Simulation summary

At the r²SCAN level, rhombohedral MgHfSe3 (space group R-3) shows a hole effective mass (harmonic mean over directions) of 0.421 mₑ.

According to BEEF-vdW, orthorhombic Cu2MnZrS4 (space group Fmm2) (remark: doubtful) has a hole effective mass (harmonic mean over directions) of 1.219 mₑ.

At the DFT-LDA level, tetragonal TiSi3C4 (space group P-4m2) shows a hole effective mass (harmonic mean over directions) of 0.662 mₑ.

At the GGA-PBEsol level, tetragonal CsBaAs (space group P4/nmm) (remark: doubtful) shows a hole effective mass (harmonic mean over directions) of 1.107 mₑ.